DFT results

| formula | space group | system | method | remark | result | observed |
|---|---|---|---|---|---|---|
| orthorhombic CuNaHBr2 | No. 47 | at 5 GPa | vdW-DF | - | density of states within about 0.2 eV of the Fermi level 0.256 states/eV per atom | - |
| trigonal Al6NP3Sb2 | No. 156 | - | DFT-PBE | - | volume 21.9 Å³ per atom | - |
| monoclinic Ni3CoGe2Si2 | No. 6 | - | r2SCAN+SOC | - | density of states within about 0.2 eV of the Fermi level 0.263 states/eV per atom | - |
| Cd2ZnTe3 | Imm2 | -2% biaxial strain in the (010) plane | DFT-PBEsol | - | electron effective mass 0.07 electron masses | - |
| rhombohedral lithium hexafluorophosphate | No. 148 | - | DFT-PBE | - | electron effective mass 0.84 electron masses | - |
| Co6RuPtC2 | P4/mmm | - | MACE-MPA-0 (machine-learned potential) | - | volume 10.6 Å³ per atom | - |
| orthorhombic Zn5CdO6 | No. 25 | biaxially strained by +2.4% in the (001) plane | DFT-PBE | - | energy relative to the unstrained cell 3.876 meV/atom; mean in-plane stress, positive in tension 1.959 GPa | - |
| FeGe2 | Fmmm | -2% biaxial strain in the (110) plane | RPBE | doubtful: the run may have ended in a false, metastable or unconverged electronic or spin state | density of states within about 0.4 eV of the Fermi level 0.400 states/eV per atom; largest spin moment on one atom 1.318 μB | unstrained FeGe2 (I4/mcm): ordered moment 1 μB (for Fe, 4.2 K, approximate) |
| orthorhombic BiPb2ScO6 | No. 25 | - | MACE-MPA-0+D3(BJ) (machine-learned potential) | - | lowest optical phonon at the zone centre (negative if imaginary) -71.50 cm⁻¹ | - |
| InGaS2 | - | sheet | HSE06@PBE | doubtful | electron affinity 4.12 eV | - |
| orthorhombic TaBiSr2O6 | No. 25 | - | DFT-PBE | - | electron effective mass 2.58 electron masses | - |
| rhombohedral ordered CdS0.6Se0.4 | No. 160 | - | DFT-PBE | - | volume 27.6 Å³ per atom | - |
| trigonal ReMo2NbS8 | No. 156 | - | DFT (LDA) | doubtful: it includes the strain energy of another functional's geometry | formation energy -0.97 eV per atom | - |
| orthorhombic ordered Sr5Ge1.5Si1.5 | No. 22 | biaxially strained by +1.5% in the (100) plane | DFT-PBEsol | - | lattice constant a 11.24 Å; lattice constant b 11.50 Å; lattice constant c 15.91 Å; density 3.807 g/cm³; mean distance to the nearest neighbour 3.092 Å; shortest distance from Sr to its first shell of neighbours 3.224 Å | - |
| 2H-NbLiS2 | - | at 8 GPa | DFT-PBE | - | static dielectric constant 14.4 | - |
| half-Heusler PdScSb | - | biaxially strained by +2.25% in the (110) plane | SevenNet-l3i5+D3(BJ) (machine-learned potential) | without LO-TO splitting | highest zone-center phonon 217 cm⁻¹ | - |